A fluorine-for-oxygen substitution (F_O) (site 4 of 7) in triclinic Ge₂Na₂O₇Zr (space group P1̄, No. 2) (1 in 14) was studied in r2SCAN+rVV10 (remark: doubtful: differences from other cells or methods may come from unequal k-meshes, smearings or other settings), where its maximum local spin moment equals 0.141 μ_B.
Within HSE06 hybrid DFT, cubic Cr₄GaNiS₈ (space group F4̄3m, No. 216) (remark: doubtful) is found to have a maximum local spin moment of 3.005 μ_B.
triclinic Cr₂MnSe₄ (space group P1̄, No. 2) was studied in DFT (PBEsol), where its maximum local spin moment equals 3.882 μ_B.
A silver-for-silicon substitution (Ag_Si) (site 1 of 2) in 4H-CSi (6.25% Ag) was studied in MS2, where its maximum local spin moment equals 0.151 μ_B.
A neutral Ir vacancy in Ba2IrMnO6 (space group Fm-3m) (40-atom cell) was studied in r2SCAN-L, where its maximum local spin moment equals 3.319 μ_B.
Co4B6O13 (space group I-43m) was studied in r2SCAN meta-GGA (remark: not the ground state), where its maximum local spin moment equals 2.561 μ_B.
Within DFT-LDA, trigonal Br₆Li₂Re (space group P3̄1m, No. 162) (remark: not the ground state) is found to have a maximum local spin moment of 2.247 μ_B.
Within r2SCAN meta-GGA, neutral antisite vanadium on the copper sublattice (2-fold site) in vesignieite BaCu₃H₂O₁₀V₂ (space group C2/m, No. 12) (36-atom cell) (remark: not the ground state; doubtful: differences from other cells or methods may come from unequal k-meshes, smearings or other settings) is found to have a maximum local spin moment of 1.577 μ_B.